Calculated properties

According to r2SCAN+rVV10, a neutral molybdenum vacancy defect (v_Mo) (site 2 of 2) in Mo2 Se2 Te4 Ti1 (space group P3m1, #156) (supercell size: 36 atoms) (remark: doubtful: the moment doesn't fit the electron count, so bands are partly filled on this k-mesh) has a net spin magnetisation per cell of 0.747 Bohr magnetons and a largest single-site spin moment (m_max) of 0.090 Bohr magnetons.